Computed values

formula & space group & case & method & result \\
\hline
tetragonal Cs$_2$N$_3$Br & P4/mbm, #127 & (100) facet, 6.3 Å film & MACE-MPA-0 (machine-learned potential) & surface energy σ 0.2 J/m2 \\
monoclinic MoBaO$_4$ & P2$_1$/m, #11 & (001) facet, 14.9 Å film & r2SCAN & ionisation energy 6.0 eV \\
Sc3GaO & Cmcm & - & PBEsol & V/N 16 A^3/atom \\
trigonal VMo$_3$Se$_3$Te$_5$ & P3m1, #156 & - & PBEsol+DMFT & largest persistent d-electron local moment in the paramagnet 0.804 μB; largest instantaneous d-shell moment m$_{inst}$ 1.995 μB \\